{"formula": "rutile-type osmium dioxide", "case": "+1.8% shear strain between [110] and [001]", "xc": "DFT (LDA)", "DOS within ~0.2 eV of E_F [states/eV per atom]": 0.528}
{"formula": "Ca-V-Pt-Sn compound CaVPt2Sn", "sg": "#119", "xc": "hybrid DFT (HSE06)", "bulk modulus B [GPa]": 124}
{"formula": "Cs2AgCl (cesium silver chloride)", "sg": "#160", "xc": "DFT (r2SCAN)", "hole effective mass (harmonic mean over directions) [m₀]": 1.923}
{"formula": "Sr-Cd-Ag compound SrCdAg5", "sg": "#119", "xc": "HSE12s", "atomic volume [Å³/atom]": 22}
{"formula": "Y2AlInBr8 (yttrium aluminum indium bromide)", "sg": "#2", "case": "on the lattice of Y2AlInI8", "xc": "r2SCAN+rVV10", "calculated lowest direct band-gap energy E_dir [eV]": 2.400}
{"formula": "Cd2OS", "sg": "#156", "case": "at 2 GPa", "xc": "DFT-PBEsol", "atomic volume [Å³/atom]": 20}
{"formula": "Cs2ScAlTe4 (cesium scandium aluminum telluride)", "sg": "#5", "xc": "GAM", "average ε_∞": 4.730, "directionally averaged long-wavelength refractive index": 2.175}
{"formula": "Co-Ni-Ga-Hg compound CoNiGaHg", "sg": "#47", "xc": "rev-vdW-DF2", "DOS within ~0.4 eV of E_F [states/eV per atom]": 0.740}
{"formula": "ordered LiBr0.2I0.8", "sg": "#139", "xc": "mBEEF", "remark": "doubtful", "conduction-band effective mass [m₀]": 0.70}
{"formula": "Mg2HgZn2Se5 (magnesium mercury zinc selenide)", "sg": "#160", "xc": "DFT-PBEsol", "θ_D^el [K]": 214.3}
{"formula": "Mg-Ir-Sn compound MgIr2Sn2", "sg": "#164", "xc": "r2SCAN+rVV10", "remark": "doubtful: it includes the strain energy of another functional's geometry", "ΔH_f [eV per atom]": -0.4}
{"formula": "lanthanum tungsten nitride (LaWN3)", "sg": "#26", "xc": "DFT (r2SCAN)", "ΔH_f [eV per atom]": -1.2}
{"formula": "HgGa2SnAs4 (mercury gallium tin arsenide)", "sg": "#121", "xc": "PET-MAD-S 1.6 (machine-learned potential)", "ΔH_f [eV per atom]": -0.2}
{"formula": "NbIr2Pt", "sg": "P4/mmm", "xc": "HISS", "calculated energy band gap [eV]": 0.0}
{"formula": "RbMgTlF4 (rubidium magnesium thallium fluoride)", "sg": "#107", "xc": "r2SCAN+D3(BJ)", "frequency of the lowest Γ-point optical mode (negative values denote imaginary frequencies) [cm-1]": 55.58, "average ε_∞": 2.651, "directionally averaged long-wavelength refractive index": 1.628, "refractive index difference n_e − n_o": -0.054}
{"formula": "NbCaSbO6", "sg": "#8", "xc": "WC", "remark": "doubtful: it includes the strain energy of another functional's geometry", "ΔH_f [eV per atom]": -2.4}